Simulation summary

r²SCAN+rVV10 run on La₄P₅Th (space group #87) finished: ρλ along the worst axis = 37.2 ×10⁻¹⁶ Ω m²
DFT (r2SCAN) run on BNiTa (space group #62) finished: ρλ along the worst axis = 149 ×10⁻¹⁶ Ω m²
DFT (r2SCAN) run on Nb₃V (space group #63) finished: ρλ along the worst axis = 12.8 ×10⁻¹⁶ Ω m²
DFT (r2SCAN) run on BaPd₃Zn₂ (space group #191) finished: ρλ along the worst axis = 28.4 ×10⁻¹⁶ Ω m²
DFT (r2SCAN) run on As₂GaNi₈ (space group #71) finished: ρλ along the worst axis = 18.6 ×10⁻¹⁶ Ω m²
DFT (r2SCAN) run on RhSb₂Sc (space group #164) finished: ρλ along the worst axis = 26.6 ×10⁻¹⁶ Ω m²
r²SCAN+U run on A-site-ordered perovskite BaCo₂LaO₆ finished: ρλ along the worst axis = 41.8 ×10⁻¹⁶ Ω m²
DFT (r2SCAN) run on Mg2CuGe2 (space group C2/m) finished: ρλ along the worst axis = 25.5 ×10⁻¹⁶ Ω m²